DFT results

- Ge7Si5 in P3m1: GFN1-xTB (tight binding) G_Hill 37.67 GPa, VRH Young's modulus 96.87 GPa, elastic constant C11 134.0 GPa, elastic constant C12 52.28 GPa, elastic constant C13 39.71 GPa
- hexagonal ZnTe(11-20) surface in P6_3mc, slab thickness = 6.5 Å: DFT (LDA) ionization potential (IP) 5.72 eV [lab value: ZnTe (F-43m): ionisation energy = 5.79 eV]